DFT results

At the ωB97M-V//PBE0-D3(BJ) level, the gas-phase reaction MnCp2 + NH3 → MnCp(NH2) + CpH (remark: not checked against measurements; a ground state's spin is unsure) shows a ΔG (500 K, 1 bar) of 61 kJ mol⁻¹ and a ΔG (700 K, 1 bar) of 53 kJ mol⁻¹.